DFT results

Within hybrid DFT (HSE06), NaSe (sodium diselenide) [P-62m] is found to have a calculated smallest valence-to-conduction band separation at the same k-point of 1.96 eV, a crystal density of 3.22 g cm⁻³ and an energy relative to competing phases of 12 meV/atom. As measured, NaSe (Li2O2 type, P63/mmc) has a density of 3.35 g/cm³.

Cr5CsTe2S6 [C2/m] was studied in DFT (r2SCAN), where its magnetic moment per atom equals 1.1 Bohr magnetons per atom.

Within r²SCAN+rVV10, InScSe3 [R3m] is found to have a crystal density of 4.98 g cm⁻³ and an E_coh per atom of 4.30 eV/atom.

Within DFT (PBE), RuFeCsAs2 [P4/nmm] is found to have an average volume per atom of 24 A^3/atom.

Within DFT (r2SCAN), BeZr3C3 [R3m] is found to have an E_form of -0.8 eV/atom.

AgTlF6 [P4/mnc] was studied in hybrid DFT (HSE06), where its calculated smallest valence-to-conduction band separation at the same k-point equals 3.32 eV.

Within DFT (r2SCAN), PdRhMn [I4mm] is found to have an E_form of -0.3 eV/atom.

Within r²SCAN+rVV10, LiMnP [P4222] is found to have a largest site-resolved magnetic moment of 3.94 μB, a saturation magnetisation μ_0M_s of 0.00 T and an energy advantage of parallel spin alignment over the best alternative arrangement of -476 meV per magnetic atom.

Within DFT (r2SCAN), MgGe2F6 [P21/c] is found to have an average volume per atom of 18 A^3/atom.

Within DFT (PBE), ZrI2Cl2 [Cmmm] is found to have a magnetic moment per atom of 0.0 Bohr magnetons per atom.

Within r²SCAN+rVV10, MnNBr [Pmmn] is found to have a crystal density of 4.96 g cm⁻³, an energy relative to competing phases of 265 meV/atom, an E_coh per atom of 3.82 eV/atom and a total DOS at the Fermi energy of 0.08 per eV per atom.

Within r²SCAN0, Li2Cs3F5 [Amm2] is found to have an average volume per atom of 21 A^3/atom.